Simulation summary

| Crystal | Case | Theory | Remark | Result |
|---|---|---|---|---|
| hydrolytic cleavage in water of the germanium–hydrogen bond of germanium modeled as a GeH(GeH3)2–H cluster | direct pathway with no adduct intermediate, in pure water, 4 extra water molecules treated explicitly | ωB97M-V/C-PCM//B3LYP-D4 | this method missed its lab check; the change with temperature is unreliable; ωB97M-V's barriers for Ge and SiGe are far above those from measured etch rates | log10(k_Eyring/s⁻¹) per bond at 80 °C in pure water -19.2; log10(k_Eyring/s⁻¹) per bond at 160 °C in pure water -15.1 |
| cleavage of the Sn–O bond by aqueous HF2⁻ in the Sn(OH)3-OSn(OH)3 cluster model of SnO2 | 1 further explicit water, etchant at 1 mol/L, a path on which the metal first binds the new group | ωB97M-V/C-PCM//B3LYP-D4 | this method missed its lab check; the change with temperature is unreliable; the metal has fewer neighbors than in many solids, so may react far more easily than its film; the metal may hold too few waters; with so few waters the separated reactants lie too high, so the etchant seems too reactive; ωB97M-V's barriers on metals are below measured ones; forms with a further bridge, which can be much lower, were left out | log10 of the Eyring rate constant per bond (s⁻¹) at 80 °C and 1 M etchant 5.0 |
| Si–Cl bond cleavage in Si(OH)3-Cl by H2O in aqueous solution | associative mechanism, in pure water, 3 extra water molecules treated explicitly | ωB97M-V/C-PCM//B3LYP-D4 | this method missed its lab check; the change with temperature is unreliable | log10(k_Eyring/s⁻¹) per bond at 80 °C in pure water 5.6; log10(k_Eyring/s⁻¹) per bond at 160 °C in pure water 5.4 |
| HCl-induced Ge-Ge bond breaking in Ge(GeH3)(OH)2-GeH3 (a germanium cluster model) in water | microsolvated by 3 additional H2O, c(preassociated etchant) = 1 mol/L, direct path without an adduct | ωB97M-V/C-PCM//B3LYP-D4 | this method missed its lab check; the change with temperature is unreliable; ωB97M-V's barriers for Ge and SiGe are far above those from measured etch rates | per-bond log10 TST rate (rate in s⁻¹) for 1 M preassociated etchant at T = 80 °C -7.7 |
| Ge–Ge bond oxidation in Ge(GeH3)(OH)2-GeH3 (a germanium cluster model) by HOCl in aqueous solution | 3 additional explicit water molecules, 1 M etchant, stepwise oxidation | PBE0-D3(BJ)/SMD//B3LYP-D4 | this method missed its lab check; the change with temperature is unreliable; B3LYP-D4 and ωB97M-V disagree, so the saddle may be misplaced; ωB97M-V's barriers for Ge and SiGe are far above those from measured etch rates | log10 of the Eyring rate constant per bond (s⁻¹) at 80 °C and 1 M etchant -0.8 |
| aqueous-phase reaction of HF2⁻ with GeF3-GeH3 (Ge cluster model) that breaks the Ge-Ge bond | 3 additional explicit water molecules, 1 M etchant, associative mechanism | r2SCAN-D4/SMD//B3LYP-D4 | this method missed its lab check; the change with temperature is unreliable; B3LYP-D4 and ωB97M-V disagree, so the saddle may be misplaced; ωB97M-V's barriers for Ge and SiGe are far above those from measured etch rates | log10 of the Eyring rate constant per bond (s⁻¹) at 80 °C and 1 M etchant -4.6 |
| aqueous cleavage of the Si-O bond of Si(OH)-O at a corner of the cage Si4O6, whose other corners bear H (a cluster model of SiO2) by water | associative mechanism, in pure water, 3 extra water molecules treated explicitly | PBE0-D3(BJ)/SMD//B3LYP-D4 | this method missed its lab check; the change with temperature is unreliable | log10(k_Eyring/s⁻¹) per bond at 80 °C in pure water 2.8; log10(k_Eyring/s⁻¹) per bond at 160 °C in pure water 2.9 |
| the aqueous cleavage of the Si-O bond of Si(OH)3-OSiH3 (a cluster model of SiO2) by OH⁻ with N(CH3)4⁺ | 3 further explicit waters, etchant at 1 mol/L, its parts already together, associative path | r2SCAN-D4/SMD//B3LYP-D4 | this method missed its lab check; the change with temperature is unreliable | per-bond log10 TST rate (rate in s⁻¹) for 1 M preassociated etchant at T = 80 °C 4.8 |
| the aqueous cleavage of the Si-O bond of Si(OH)2-O in the ring Si(OH)2O(SiH2O)4 (a cluster model of SiO2) by OH⁻ | 3 further explicit waters, etchant at 1 mol/L, associative path | LC-ωPBE-D3(BJ)/SMD//B3LYP-D4 | this method missed its lab check; the change with temperature is unreliable | log10 of the Eyring rate constant per bond (s⁻¹) at 80 °C and 1 M etchant 2.9 |
| Si(NH2)3-NHSiF3 + HF reaction in water (Si–N bond breaking, silicon nitride cluster model) | 3 additional explicit water molecules, 1 M etchant, associative mechanism | r2SCAN-D4/SMD//B3LYP-D4 | this method missed its lab check; the change with temperature is unreliable; probably overstates the barrier, as another protonated group would leave first; ωB97M-V's Si-N barriers are far below those from measured etch rates | log10 of the Eyring rate constant per bond (s⁻¹) at 80 °C and 1 M etchant 0.7 |
| aqueous reaction Si(OH)2NH(SiH2NH) (ring cluster model of silicon nitride) + OH⁻ with Si–N cleavage at Si(OH)2-NH | 3 additional explicit water molecules, 1 M etchant, associative mechanism | r2SCAN-D4/SMD//B3LYP-D4 | this method missed its lab check; the change with temperature is unreliable; ωB97M-V's Si-N barriers are far below those from measured etch rates | log10 of the Eyring rate constant per bond (s⁻¹) at 80 °C and 1 M etchant 6.1 |
| aqueous-phase reaction in which the ClO⁻ anion oxidizes the Si-H bond of a SiH(SiH3)2-H cluster used to model silicon | 3 additional explicit water molecules, 1 M etchant, stepwise oxidation | r2SCAN-D4/SMD//B3LYP-D4 | this method missed its lab check; the change with temperature is unreliable | log10 of the Eyring rate constant per bond (s⁻¹) at 80 °C and 1 M etchant 3.8 |
| breaking of the Hf-O bond by HF(aq) in hafnium silicate modeled as the cluster Hf(OH)3-OSi(OH)3 | microsolvated by 3 extra waters, 1 mol/L etchant, metal binds the entering ligand first | r2SCAN-D4/SMD//B3LYP-D4 | this method missed its lab check; the change with temperature is unreliable; the metal has fewer neighbors than in many solids, so may react far more easily than its film; the metal may hold too few waters; ωB97M-V's barriers on metals are below measured ones; forms with a further bridge, which can be much lower, were left out | log10 of the Eyring rate constant per bond (s⁻¹) at 80 °C and 1 M etchant 4.4 |
| the aqueous cleavage of the Ge-Si bond of Ge(SiH3)2(OH)-SiH3 (a cluster model of SiGe) by HF2⁻ | 3 further explicit waters, etchant at 1 mol/L, direct path with no adduct | r2SCAN-D4/SMD//B3LYP-D4 | this method missed its lab check; the change with temperature is unreliable; a structure keeps a stray imaginary mode; ωB97M-V's barriers for Ge and SiGe are far above those from measured etch rates | log10 of the Eyring rate constant per bond (s⁻¹) at 80 °C and 1 M etchant -9.8 |
| aqueous cleavage of the Ge-Si bond of GeH-Si at a corner of a ten-atom cage cut from silicon and capped with H, as on a (111) face, with Si elsewhere (a cluster model of SiGe) by HF | 3 extra explicit H2O, [etchant] = 1 M, direct route, no adduct | LC-ωPBE-D3(BJ)/SMD//B3LYP-D4 | this method missed its lab check; the change with temperature is unreliable; ωB97M-V's barriers for Ge and SiGe are far above those from measured etch rates | log10 of the Eyring rate constant per bond (s⁻¹) at 80 °C and 1 M etchant -17.8 |
| the aqueous cleavage of the Si-N bond of Si(NH2)2F-NHSiH3 (a cluster model of silicon nitride) by water (helped by ethylenediamine) | 3 further explicit waters, etchant at 1 mol/L, associative path | PBE0-D3(BJ)/SMD//B3LYP-D4 | this method missed its lab check; the change with temperature is unreliable; probably overstates the barrier, as another protonated group would leave first; ωB97M-V's Si-N barriers are far below those from measured etch rates | log10 of the Eyring rate constant per bond (s⁻¹) at 80 °C and 1 M etchant 4.4 |
| Si–N bond cleavage in Si(OH)3-NHCH3 (a cluster model of SiCN) by F⁻ in aqueous solution | 3 additional explicit water molecules, 1 M etchant, associative mechanism | LC-ωPBE-D3(BJ)/SMD//B3LYP-D4 | this method missed its lab check; the change with temperature is unreliable; ωB97M-V's Si-N barriers are far below those from measured etch rates | log10 of the Eyring rate constant per bond (s⁻¹) at 80 °C and 1 M etchant 4.2 |
| aqueous cleavage of the Si-H bond of Si(SiH3)(NH2)(OH)-H (a cluster model of silicon with nitrogen) by HF2⁻ | 3 additional explicit water molecules, 1 M etchant, associative mechanism | PBE0-D3(BJ)/SMD//B3LYP-D4 | this method missed its lab check; the change with temperature is unreliable; probably overstates the barrier, as another protonated group would leave first | log10 of the Eyring rate constant per bond (s⁻¹) at 80 °C and 1 M etchant 1.4 |
| Ge–Ge bond scission by aqueous OH⁻ in Ge(GeH3)(SiH3)(OH)-GeH3 (SiGe cluster model) | 3 additional explicit water molecules, 1 M etchant, associative mechanism | ωB97M-V/C-PCM//B3LYP-D4 | this method missed its lab check; the change with temperature is unreliable; ωB97M-V's barriers for Ge and SiGe are far above those from measured etch rates | log10 of the Eyring rate constant per bond (s⁻¹) at 80 °C and 1 M etchant 0.2 |
| the aqueous cleavage of the Si-N bond of Si(NHSiH3)2F-NHSiH3 (a cluster model of silicon nitride) by HF with H3O⁺ | 3 further explicit waters, etchant at 1 mol/L, its parts already together, associative path | ωB97M-V/C-PCM//B3LYP-D4 | this method missed its lab check; the change with temperature is unreliable; ωB97M-V's Si-N barriers are far below those from measured etch rates | per-bond log10 TST rate (rate in s⁻¹) for 1 M preassociated etchant at T = 80 °C 6.9 |
| Zn(OH)(H2O)2-OIn(OH)2(H2O) + HF2⁻ reaction in water (Zn-O cleavage, cluster model of In, Ga, Zn or Sn oxide, e.g. IGZO, ITO) | microsolvated by 3 extra waters, 1 mol/L etchant, metal binds the entering ligand first | r2SCAN-D4/SMD//B3LYP-D4 | this method missed its lab check; the change with temperature is unreliable; the metal has fewer neighbors than in many solids, so may react far more easily than its film; the metal may hold too few waters; ωB97M-V's barriers on metals are below measured ones; forms with a further bridge, which can be much lower, were left out | log10 of the Eyring rate constant per bond (s⁻¹) at 80 °C and 1 M etchant 7.2 |
| aqueous cleavage of the Si-N bond of SiF3-N(SiH3)2 (a cluster model of silicon nitride) by HO2⁻ (keeping its O-O bond) | 3 additional explicit water molecules, 1 M etchant, associative mechanism | ωB97M-V/C-PCM//B3LYP-D4 | this method missed its lab check; the change with temperature is unreliable; ωB97M-V's Si-N barriers are far below those from measured etch rates | log10 of the Eyring rate constant per bond (s⁻¹) at 80 °C and 1 M etchant 0.9 |
| Ge–Si bond cleavage in GeH(GeH3)(SiH3)-SiH3 (a cluster model of SiGe) by F⁻ in aqueous solution | 3 extra explicit H2O, [etchant] = 1 M, direct route, no adduct | r2SCAN-D4/SMD//B3LYP-D4 | this method missed its lab check; the change with temperature is unreliable; ωB97M-V's barriers for Ge and SiGe are far above those from measured etch rates | log10 of the Eyring rate constant per bond (s⁻¹) at 80 °C and 1 M etchant -15.4 |
| the aqueous cleavage of the Si-N bond of Si(OH)3-N(SiH3)2 (a cluster model of silicon nitride) by H3PO4 | 3 further explicit waters, etchant at 1 mol/L, associative path | r2SCAN-D4/SMD//B3LYP-D4 | this method missed its lab check; the change with temperature is unreliable; ωB97M-V's Si-N barriers are far below those from measured etch rates | log10 of the Eyring rate constant per bond (s⁻¹) at 80 °C and 1 M etchant 0.8; log10 of the Eyring rate constant per bond (s⁻¹) at 160 °C and 1 M etchant 0.8 |